DFT results

HSEsol run on CaAuZn2 (010) (space group Cmcm), 9.9-Å-thick slab (remark: doubtful: it includes the strain energy of another functional's geometry) finished: surface energy = 0.75 J m-2